r2SCAN+rVV10 gives the reaction phenol → OPh* + H* (by O-H scission) on bare Ru(0001) (1.01 nm² cell) (remark: not checked against measurements) a reaction energy (from the separated reactants to the adsorbed products, with the surface annealed) of -3.76 eV.
r2SCAN+rVV10//rev-vdW-DF2 predicts that CH3NH* dissociation to CH3N* + H* at the (321) surface of molybdenum (remark: not checked against measurements) has a reaction energy (each species adsorbed separately) of -0.57 eV.
r2SCAN+rVV10 predicts that the etch step (*Ge)2(*SiF)GeF + H(g) → (*Ge)(*SiF)GeHF + *Ge• (H• breaking the Ge-Ge back bond) on Si0.5Ge0.5(100)-(2×1), with one F on each dimer atom (1.22 nm² cell) (remark: not checked against measurements; its electronic state is in doubt; one random arrangement of the alloy) has a reaction energy (from the separated reactants to the product) of -1.20 eV and a reaction energy (from the separated reactants to the product, at the best site found) of -1.33 eV.
optB88-vdW//rev-vdW-DF2 gives the reaction TaCl5* + AlH3* → AlH3Cl* + TaCl4* on Al-terminated Al3Ta(110) (remark: this method puts whole depositions too far uphill; the program warned about an electronic state) a reaction energy (each species adsorbed separately) of -0.86 eV.